Simulation summary

the transition state of the gas-phase oxygen transfer IrCl3 + N2O → IrOCl3 + N2, singlet path
functional: ωB97X-D3(BJ)
d(N–O) of the breaking bond: 1.55 Å
N-O Mayer bond order (breaking bond): 0.61
incipient Ir–O bond distance: 1.90 Å
Mayer's bond order for the nascent iridium-oxygen bond: 0.88

reactant complex of the oxygen-transfer reaction MoBr4 + N2O → MoOBr4 + N2 in the gas phase, spin triplet
functional: ωB97X-D3(BJ)
nitrogen–oxygen distance for the bond that the reaction cleaves: 1.19 Å
Mayer bond index of the N-O bond that the reaction cleaves: 1.48
r(Mo–O) for the bond made in the reaction: 2.56 Å
Mo–O Mayer BO (bond made in the reaction): 0.16